First-principles data

With HSE06 ΔSCF on r2SCAN+rVV10 geometries, we obtain for a surface Zr atom (bonded to 6 O, and to O and C of the adsorbate; 1.3 Å below the adsorbate-free surface's top heavy atom) beside intact adsorbed CO2 on OH-terminated m-ZrO2(-111) (4.5 bridging OH nm⁻²) (coverage 0.75 per nm²) (remark: its lab check passed, but had no case like this; its calibration, in a metal, may not carry over; a bond of the surface opens; less sure for a transition metal in a compound) a core-level Zr 3d5/2 binding energy (from the vacuum level of the adsorbate-free surface, calibrated to one measured line) of 186.56 eV.